crystal & system & theory & remark & result \\
\hline
clean TiN(100) & reaction [C3H3N2]* + Ru(EtCp)2 → EtCp* + [C3H3N2]Ru(EtCp)* (Ru(EtCp)2 = bis(ethylcyclopentadienyl)ruthenium) at a full inhibitor layer of imidazole (bound by imidazole → C3H3N2* + ½ H2; 3.9 per nm²), less one molecule per cell,, lateral cell area: 1.78 nm² & r2SCAN+rVV10 & not checked against measurements; a lower path may exist; from a constrained structure, not a true saddle; the constraint may raise the top & transition-state energy relative to the separated reactants 0.29 eV; activation barrier from the adsorbed state 1.69 eV \\
amorphous HfO2 surface with 6.7 F atoms per nm² & reaction C4H9S* → C4H8 + S* + H* at a full inhibitor layer of butanethiol (bound by BuSH + F* → C4H9S* + HF; 4.2 per nm²), lateral cell area: 1.19 nm² & rev-vdW-DF2//r2SCAN+rVV10 & r2SCAN+rVV10 missed its lab check on layers' densities and losses; one patch of a glass that a learned potential made; the slab has a lower form & activation barrier 2.18 eV; energy change of reaction, with the products still adsorbed 1.19 eV; reaction energy after desorption of the gaseous product 1.67 eV; energy of desorption of the volatile product 0.48 eV \\